Calculated properties

DFT (r2SCAN) run on FeCoSi (Pnma) finished: maximum local magnetic moment = 2.66 Bohr magnetons, magnetisation μ0M = 1.03 T, unsigned degree of spin polarisation at EF = 9 %, magnetic energy difference ΔE = E_other − EFM (lowest-energy other order) = 78 meV per magnetic atom
DFT (r2SCAN) run on tetragonal Ag2BaSe4Sn (I-42m) finished: magnetic moment = 0.00 μB/atom